Calculated properties

compound	space group	theory	result
Sc4SiTe3	P2/c, No. 13	r²SCAN+rVV10	crystal elongation from the Wulff construction 1.05; flatness of the Wulff polyhedron 1.04; Wulff area fraction of the main facet family 51 %; weighted surface energy γ̄ (Wulff shape) 0.72 J/m^2; formation energy of a 5 nm nanoparticle -1.101 eV/atom; Wadell sphericity of the Wulff polyhedron 0.85
Cs2YbCl4	I4/mmm	r²SCAN+rVV10	crystal elongation from the Wulff construction 1
HfMoSb4 (hafnium molybdenum antimonide)	Cm, No. 8	r²SCAN+rVV10	crystal elongation from the Wulff construction 1.04; Wulff area fraction of the main facet family 24 %
PrScSi	I4/mmm	r²SCAN+rVV10	crystal elongation from the Wulff construction 1; flatness of the Wulff polyhedron 1.42; Wulff area fraction of the main facet family 40 %; weighted surface energy γ̄ (Wulff shape) 1.20 J/m^2; formation energy of a 5 nm nanoparticle -0.468 eV/atom; Wadell sphericity of the Wulff polyhedron 0.91
Cu3AuGa4Te8 (copper gold gallium telluride)	P1, No. 1	r²SCAN+rVV10	crystal elongation from the Wulff construction 1.13; flatness of the Wulff polyhedron 1.05; Wulff area fraction of the main facet family 15 %; Wadell sphericity of the Wulff polyhedron 0.923
Ti4Zn3Ga	Pmmm	r2SCAN	crystal elongation from the Wulff construction 1.1; flatness of the Wulff polyhedron 1.013; weighted surface energy γ̄ (Wulff shape) 1.84 J/m^2; formation energy of a 5 nm nanoparticle -0.116 eV/atom; Wadell sphericity of the Wulff polyhedron 0.94
Ta-In compound Ta3In	P4/mmm, No. 123	r2SCAN	crystal elongation from the Wulff construction 1; flatness of the Wulff polyhedron 1.161; Wulff area fraction of the main facet family 27 %; weighted surface energy γ̄ (Wulff shape) 2.13 J/m^2; formation energy of a 5 nm nanoparticle 0.315 eV/atom; Wadell sphericity of the Wulff polyhedron 0.94
CaMnCl4	I41/a	r²SCAN+U+rVV10	crystal elongation from the Wulff construction 1; flatness of the Wulff polyhedron 1.213; weighted surface energy γ̄ (Wulff shape) 0.38 J/m^2; formation energy of a 5 nm nanoparticle -2.079 eV/atom; Wadell sphericity of the Wulff polyhedron 0.95
Ti2SnO6 (titanium tin oxide)	P-31m, No. 162	r2SCAN	crystal elongation from the Wulff construction 1; flatness of the Wulff polyhedron 1.22; Wulff area fraction of the main facet family 72 %; weighted surface energy γ̄ (Wulff shape) 0.99 J/m^2; formation energy of a 5 nm nanoparticle -2.709 eV/atom; Wadell sphericity of the Wulff polyhedron 0.925
Ba3Nb2S7	I4/mmm	r2SCAN	crystal elongation from the Wulff construction 1; flatness of the Wulff polyhedron 1.23; Wulff area fraction of the main facet family 46 %; weighted surface energy γ̄ (Wulff shape) 0.45 J/m^2; formation energy of a 5 nm nanoparticle -1.746 eV/atom; Wadell sphericity of the Wulff polyhedron 0.87
Ta4AlC3	P63/mmc	r2SCAN	crystal elongation from the Wulff construction 1.16; flatness of the Wulff polyhedron 1; Wulff area fraction of the main facet family 48 %; weighted surface energy γ̄ (Wulff shape) 2.367 J/m^2; formation energy of a 5 nm nanoparticle -0.413 eV/atom; Wadell sphericity of the Wulff polyhedron 0.92
RbLiSe (rubidium lithium selenide)	P4/nmm, No. 129	r²SCAN+rVV10	crystal elongation from the Wulff construction 1; flatness of the Wulff polyhedron 1.88; Wulff area fraction of the main facet family 41 %; weighted surface energy γ̄ (Wulff shape) 0.35 J/m^2; formation energy of a 5 nm nanoparticle -1.316 eV/atom; Wadell sphericity of the Wulff polyhedron 0.871